{"formula": "TeSe", "sg": "P1", "case": "interstitial Ga", "xc": "a hydrogen-like model (on r²SCAN+rVV10's band mass)", "remark": "a hydrogen-like estimate", "donor ionization energy [eV]": 0.00}
{"formula": "SnZrO4", "sg": "Cmmm", "case": "Li at an interstitial site (Li(i))", "xc": "a hydrogen-like model (on r²SCAN's band mass)", "remark": "a hydrogen-like estimate", "donor ionization energy [eV]": 0.02, "depth of the defect's deepest level from the nearer band edge [eV]": 0.02}
{"formula": "rhombohedral LaAlO3", "sg": "R-3c", "case": "interstitial Cu", "xc": "r²SCAN, against HSE06's band edges", "donor ionization energy [eV]": 0.16, "depth of the defect's deepest level from the nearer band edge [eV]": 2.34}
{"formula": "cadmium sulfide (CdS)", "sg": "P6222", "case": "H at an interstitial site (H(i))", "xc": "a hydrogen-like model (on r²SCAN's band mass)", "remark": "a hydrogen-like estimate", "donor ionization energy [eV]": 0.00, "depth of the defect's deepest level from the nearer band edge [eV]": 0.00}
{"formula": "AgInS2", "sg": "Pna21", "case": "interstitial O", "xc": "r²SCAN, against HSE06's band edges", "donor ionization energy [eV]": 1.17, "acceptor level position above Ev [eV]": 1.41, "depth of the defect's deepest level from the nearer band edge [eV]": 0.43}
{"formula": "Sn3Ti7O20", "sg": "Cmmm", "case": "Ti-site Al (Al(Ti))", "xc": "r²SCAN, against HSE06's band edges", "donor ionization energy [eV]": 3.06, "depth of the defect's deepest level from the nearer band edge [eV]": 0.36, "acceptor level position above Ev [eV]": 0.36}
{"formula": "Al2GeTe", "sg": "I-42d", "case": "Te vacancy (V(Te))", "xc": "r²SCAN, against HSE06's band edges", "donor ionization energy [eV]": 1.04, "acceptor level position above Ev [eV]": 1.15, "depth of the defect's deepest level from the nearer band edge [eV]": 0.59}
{"formula": "Cd2GeAs4", "sg": "Pnma", "case": "F at an interstitial site (F(i))", "xc": "r²SCAN, against HSE06's band edges", "donor ionization energy [eV]": 0.65}